Task: estimate the r2SCAN result for Be(OH)2 (P212121).
Answer: strongest infrared line 3531 cm-1, strongest infrared line's intensity 709 km/mol, total infrared intensity 3908 km/mol and highest polar longitudinal frequency 3621 cm-1

Task: estimate the r2SCAN+U result for rhombohedral MgNi4O8 (R-3m).
Answer: vibrational free energy (50 K) 82 meV/atom, vibrational free energy (100 K) 81 meV/atom, vibrational free energy (200 K) 77 meV/atom, vibrational free energy (298 K) 66 meV/atom, vibrational free energy (600 K) 1 meV/atom and vibrational free energy (1000 K) -139 meV/atom

Task: estimate the r2SCAN+rVV10 and r2SCAN result for BiSbTe2S (R3m).
Answer: largest clamped film e31f 0.36 C/m² and largest harvesting figure 0.14 GPa

Task: estimate the r2SCAN result for YScO3 (Ibca).
Answer: specific heat at 300 K 0.548 J/(g K)